Task: estimate the PET-OMat-S (machine-learned potential) result for Ir₂Si [P6̄2m, hexagonal] (keeping the Pt₂Si lattice) (remark: without LO-TO splitting).
Answer: highest optical phonon frequency at Γ 361 cm⁻¹

Task: estimate the PBEsol result for γ-TiAl [P4/mmm, tetragonal] (remark: without LO-TO splitting).
Answer: highest optical phonon frequency at Γ 312 cm⁻¹